Simulation summary

formula; symmetry; system; method; remark; result
hafnon (hafnium orthosilicate); -; Sb substituting for Hf, charge 0, spin 1/2, about D2d symmetry, nucleus: Si with 4 O at 1.62 to 1.63 Å, 3.63 Å from the atom with the most spin, mean of 4 alike; DFT-HSE06; this charge is never the stable one; "net spin on the atom (in its Voronoi cell) 0.005 electrons; net s spin on the atom (in its PAW sphere) 0.002 electrons; net p spin on the atom (in its PAW sphere) 0.003 electrons; net d spin on the atom (in its PAW sphere) 0.002 electrons"
gallium(III) nitride; -; As substituting for N next to Fe substituting for Ga, charge +2, spin 5/2, about Cs symmetry, nucleus: Ga with 4 N at 1.91 to 1.98 Å, 2.78 Å from the atom with the most spin; r2SCAN on HSE06 geometries; "a state with opposed spins is lower; not HSE06's ground state; not a gapped ground state in this method; the isotropic part lacks core polarization; in a test radical the isotropic part was over 25% off the all-electron value"; "isotropic ⁶⁹Ga hyperfine coupling a 3.53 MHz; axial ⁶⁹Ga hyperfine coupling b (A∥ = a + 2b) 0.64 MHz"
H/Ge(001)-(2×1); -; reaction Cl(g) + H* → HCl(g) (abstraction by a radical) at a surface Ge atom, 2.56 nm² supercell; HSE06-D3(BJ)//r2SCAN+rVV10; "r2SCAN+rVV10 missed its lab check on barriers; no saddle was found; the barrier from the intact adsorbed state is unknown; the path is probably at a poor site"; overall barrier (largest rise from any state to a later one, desorption included) 0.28 eV
rhombohedral BaTiO3; R3m; Nb on Ba's site; G0W0 from r2SCAN + r2SCAN relaxation energies; "less sure for a partly filled d or f shell; the host's gap is unsure; not converged with the cell's size; not checked against measurements"; transition level above valence band (+3/+2) 2.51 eV
bixbyite yttrium(III) oxide; -; Pd interstitial, lowest-energy structure on the migration pathway; DFT-HSE06; "the supercell may bias an open shell's anisotropy; not checked against measurements"; "lowest principal value of the elastic dipole (positive if it expands the crystal) (charge +2, Fermi level at the valence band top) 8.7 eV; middle principal value of the elastic dipole (positive if it expands the crystal) (charge +2, Fermi level at the valence band top) 8.7 eV; highest principal value of the elastic dipole (positive if it expands the crystal) (charge +2, Fermi level at the valence band top) 10.5 eV"
substitutional Ir at a site 4.5 Å below the Pd(111) surface; -; -; RPBE on rescaled rev-vdW-DF2 geometries; the same calculation in rev-vdW-DF2 missed its lab check on pure metals; substitution energy (Ir taken from solid Ir, Pd returned to solid Pd) 0.44 eV
PtSSe on SnS₂ with the Se plane at the interface (Se-Pt-S upward), AbC BcA stacking; -; stacking notation starts at the bottom, capitals mark anions, common in-plane lattice imposed on the layers; optB86b-vdW; "not checked against measurements; sensitive to the choice of valence shells"; "energy relative to AbC AbC stacking -3.88 meV per unit cell; interlayer spacing between the facing atomic planes 2.962 Å"
a single Pb adatom on Ir(111); -; -; transition-state theory on PBEsol with r2SCAN+rVV10's prefactor; "the same calculation in r2SCAN+rVV10 missed its lab check on barriers; only a scale, as the barrier is under 3 kT"; "rate per path of hopping in the easiest direction (100 °C) 6e+10 s⁻¹; rate per path of hopping in the easiest direction (250 °C) 1.3e+11 s⁻¹; rate per path of hopping in the easiest direction (400 °C) 2e+11 s⁻¹"
alpha-quartz silicon dioxide; -; C substituting for O next to a Li interstitial, net magnetization 2 μB (q = +1), 1 μB (q = 0), metastable geometry for q = 0; DFT-r2SCAN; "the pair isn't bound at some charges; such values missed their lab check"; "relaxation energy (charge +1, from the geometry of charge 0) 1.26 eV; Huang Rhys factor (charge +1, from the geometry of charge 0) 22; effective phonon energy (charge +1, along the +1/0 configuration coordinate) 48 meV; relaxation energy (charge 0, from the geometry of charge +1) 1.32 eV; Huang Rhys factor (charge 0, from the geometry of charge +1) 22; effective phonon energy (charge 0, along the +1/0 configuration coordinate) 51 meV"
gaseous SiF2(CH3)2; -; -; ωB97X-D3(BJ); -; dipole moment 2.43 D
zinc-blende boron nitride; -; Si substituting for B next to the N vacancy, charge 0, spin 1, about C3v symmetry, nucleus: B with 4 N at 1.56 to 1.58 Å, 4.66 Å from the atom with the most spin, mean of 3 alike; DFT-HSE06; -; "quadrupole coupling eQVzz/h of ¹¹B 0.14 MHz; net spin on the atom (in its Voronoi cell) 0.005 electrons; net s spin on the atom (in its PAW sphere) 0.001 electrons; net p spin on the atom (in its PAW sphere) 0.004 electrons"
monoclinic Al3 N4 Y1; #8; Ag substituting for Y, atomically ordered alloy; G0W0 from r2SCAN + r2SCAN relaxation energies; "less sure for a partly filled d or f shell; the host's gap may be too narrow; not converged with the cell's size; not checked against measurements"; transition level above valence band (-1/-2) 2.27 eV
CH₄ on Al/Ru-terminated RuAl(110); -; -; optB88-vdW//rev-vdW-DF2; the same calculation in rev-vdW-DF2 missed its lab check; adsorption energy (negative if bound) -0.22 eV
otherwise unpassivated Ge(001)-(2×1); -; reaction CH3* + H* → CH4(g) (recombinative desorption) at facing atoms of two dimer rows (Ge-CH3 and Sn-H), 2.56 nm² supercell; transition-state theory on r2SCAN+rVV10; this method missed its lab check on barriers; "log10 of the rate constant of crossing the barrier in s⁻¹ (300 °C) -2.7; log10 of the rate constant of crossing the barrier in s⁻¹ (400 °C) -0.4; log10 of the rate constant of crossing the barrier in s⁻¹ (500 °C) 1.4"
hydroxylated α-Al2O3(0001), with 15.3 bridging OH per nm²; -; "band of the O-H stretch of hydrogen-bonded OH bonded to two Al (the lower in wavenumber of 2 such; one mode per cell) at the reacting site after the step O-H* + SiPh(OMe)3 → O-SiPh(OMe)2* + MeOH, 1.4 nm² cell"; rev-vdW-DF2; "such values missed their lab check in r2SCAN+rVV10; the product may have lower forms"; harmonic wavenumber 3450 cm-1
aqueous [Fe(C5H7O2)(OH)(H2O)3]; -; "octahedral, quintet, ligand bound by 2 carbonyl O; ligand, in any protonation state: acetylacetonate"; ωB97M-V/SMD//B3LYP-D4 with 12 explicit outer waters; -; total intrinsic atomic orbital charge on the outer waters -0.10 e
gaseous SnMe(OMe); -; name: methoxo(methyl)tin; binary-encounter-Bethe (BEB) theory on Hartree-Fock orbitals with an ωB97M-V threshold; this method missed its lab check; peak total electron-impact ionization cross section 11.5 Å²
Co(acac)2 adsorbate on the Al/Co-terminated CoAl(110) slab; -; acac: acetylacetonate; r2SCAN+rVV10//rev-vdW-DF2; "the same calculation in rev-vdW-DF2 missed its lab check on binding energies; the energy of spin polarization is rev-vdW-DF2's; the program warned about an electronic state; may be bound too weakly, as this method favours another spin; the slab's lower magnetic state isn't used"; "harmonic free energy of adsorption at 10 Pa (200 °C) -1.61 eV; harmonic free energy of adsorption at 10 Pa (300 °C) -1.22 eV; harmonic free energy of adsorption at 10 Pa (400 °C) -0.84 eV"
homogeneous gas-phase protolytic reaction between MoCl₃I₂ and HI producing MoCl₂I₃ and HCl; -; -; PBE0-D3(BJ)//ωB97X-D3(BJ); the same calculation in ωB97M-V missed its lab check on activation energies; activation enthalpy at 298 K (from separated reactants, doublet path) 9.6 kJ/mol
Si(001)-(2×1) surface terminated with hydrogen except at the reaction site; -; "band of the Si-Si stretch of SiH3 bonded to Si (mixed with the motion of the slab's own bonds; one mode per cell) at the reacting site after the step SiH3CH3(g) → SiH3* + CH3* (at the two atoms of one dimer (bare Si and bare Si)), 2.4 nm² surface cell"; rev-vdW-DF2; "not checked against measurements; the product may have lower forms"; infrared intensity (per cell, field normal to the surface) 0.3 km/mol
bilayer of GaSe-type Ga2SeTe (Te-Ga-Ga-Se from the bottom) on ZrSe2 sliding from AbC AbbA to AbC BccB stacking; -; stacking notation starts at the bottom, capitals mark anions, common in-plane lattice imposed on the layers; HSE06-D3(BJ) on r2SCAN+rVV10 geometries; not checked against measurements; "change in the electrostatic potential step (vacuum above minus below) -59.2 mV; switchable 2D polarization (half the magnitude of the change in the vertical dipole per area) 0.262 pC/m"
4H-silicon carbide; -; Cl substituting for C next to vanadium substituting for Si, on the hexagonal C and hexagonal Si sites, magnetic moment 2 μB in the 0 charge state and 3 μB in the -1 state, metastable configuration at charge 0; DFT-r2SCAN; "the spin is unsure; depends on the cell's size; such values missed their lab check"; "relaxation energy (charge 0, from the geometry of charge -1) 0.42 eV; Huang Rhys factor (charge 0, from the geometry of charge -1) 7.4; effective phonon energy (charge 0, along the 0/-1 configuration coordinate) 50 meV; relaxation energy (charge -1, from the geometry of charge 0) 0.29 eV; Huang Rhys factor (charge -1, from the geometry of charge 0) 4.9; effective phonon energy (charge -1, along the 0/-1 configuration coordinate) 49 meV"
alpha-quartz germanium oxide; -; Al substituting for Ge next to Si substituting for Ge, charge 0, spin 1/2, about C1 symmetry, nucleus: Ge with 4 O at 1.72 to 1.82 Å, 1.82 Å from the atom with the most spin; r2SCAN on HSE06 geometries; "HSE06, which gave the structure, may spread the hole too far; the isotropic part lacks core polarization"; "isotropic ⁷³Ge hyperfine coupling a 13.7 MHz; axial ⁷³Ge hyperfine coupling b (A∥ = a + 2b) 0.36 MHz"
HfO₂(1̄11) (monoclinic phase, bare surface); -; etch step Cl2(g) → Cl (on 1 Hf and 1 O) + Cl (on 1 Hf), with the surface's Hf-O parted (Cl2 breaking its Cl-Cl bond), 1.31 nm² supercell; rev-vdW-DF2//r2SCAN+rVV10; "not checked against measurements; a higher saddle may lie on the way; the saddle covers only a later part of the step; the saddle covers only part of the step"; reverse barrier 0.34 eV
metathesis reaction GeH₃Cl + AlH₃ → GeH₄ + AlH₂Cl in the gas phase; -; -; transition-state theory with Eckart tunneling on PW6B95-D3(BJ)//ωB97X-D3(BJ); "not checked against measurements; overstated, as the saddle lies below the reactants"; "log10 of the rate constant in cm³ molecule⁻¹ s⁻¹ (100 °C, high-pressure limit) -11.6; log10 of the rate constant in cm³ molecule⁻¹ s⁻¹ (200 °C, high-pressure limit) -11.9; log10 of the rate constant in cm³ molecule⁻¹ s⁻¹ (300 °C, high-pressure limit) -12.0; log10 of the rate constant in cm³ molecule⁻¹ s⁻¹ (400 °C, high-pressure limit) -12.1"
adsorbate-free Cu(111); -; reaction NH3 → NH2* + H* (dissociative adsorption), 0.88 nm² supercell; RPBE//r2SCAN+rVV10; not checked against measurements; "adsorption energy before reaction (negative if bound) -0.19 eV; reaction energy (from the separated reactants to the product) 0.73 eV; reaction energy (from the separated reactants to the product, at the best site found) 0.60 eV"
product complex for the gas-phase ligand-exchange reaction Ti(CH₃)Cl₃ + Al(C₂H₅)₃ → Ti(C₂H₅)Cl₃ + Al(C₂H₅)₂(CH₃); -; S = 0; ωB97X-D3(BJ); -; "Ti-C distance (bond that the reaction breaks) 5.29 Å; Ti-C Mayer bond order (bond that the reaction breaks) 0.00; Al-C distance (bond that the reaction breaks) 4.10 Å; Al-C Mayer bond order (bond that the reaction breaks) 0.00; Ti-C distance (bond that the reaction forms) 2.00 Å; Ti-C Mayer bond order (bond that the reaction forms) 1.17"
cubic hafnium mononitride; #225; vacancy-mediated Bi diffusion, at a Hf lattice site with a paired Hf vacancy, rich limits bounded by the pure elements or by spontaneously forming vacancies, no competing compounds included; RPBE on r2SCAN geometries; "the same calculation in r2SCAN missed its lab check; diffusion in real samples may be far faster"; "activation energy of diffusion with equilibrium vacancies (Hf-rich) 4.62 eV; activation energy of diffusion with equilibrium vacancies (N-rich) 3.86 eV"
thermal ALD of rhodium films on the (100) face of rhodium by successive exposures to [Rh(η5-C5H4Et)(η4-1,3-cyclohexadiene)], O₃ and H₂; -; doses: 10 Pa for 2 s then 100 Pa for 10 s then 100 Pa for 10 s, with 5 s purges, chd: 1,3-cyclohexadiene; a mean-field microkinetic model on r2SCAN+rVV10//rev-vdW-DF2 (worse than guessing on published processes); "this model missed its lab check; the model has no sink for the precursor's carbon, so any that stays limits growth; saturation is unsure, as dense layers rebuild the surface; self-limited growth"; "net Rh growth per cycle (200 °C) 0.86 atoms/nm²; net Rh growth per cycle (300 °C) 2.7 atoms/nm²; net Rh growth per cycle (400 °C) 2.3 atoms/nm²"
reaction Ru(Me-amd)2(CO)2(g) + 17/2 O2(g) → Ru(s) + 6 CO2(g) + 4 HCN(g) + 7 H2O(g); -; Me-amd: N,N'-dimethylacetamidinate; rev-vdW-DF2; this method missed its lab check, putting depositions too far uphill; "electronic reaction energy -29.63 eV; reaction free energy with each gas at 1 bar (200 °C) -34.90 eV; reaction free energy with each gas at 1 bar (300 °C) -35.94 eV; reaction free energy with each gas at 1 bar (400 °C) -36.98 eV"
a single Mn adatom at an A step (with a square microfacet) of Mg(0001); -; -; r2SCAN+rVV10; "this method missed its lab check on metal adatoms; one such structure, met by chance"; adsorption energy from the free atom, once it has entered or rearranged the surface -2.492 eV
W_Al substitutional defect at the Al₃Sc(111)/Ru(0001) coincidence-lattice interface; -; minimum-energy site, one solute / 0.87 nm², 3:13 surface supercell match, θ = 16.1°, Ru strains 2.7% and 2.7%; DFT-r2SCAN; an idealized interface, with no sites tried inside the Ru; "shortest W-Al distance from the solute 2.76 Å; shortest W-Sc distance from the solute 2.84 Å; Bader charge of the W solute -1.95 e; Voronoi volume of the W solute 16.2 Å³"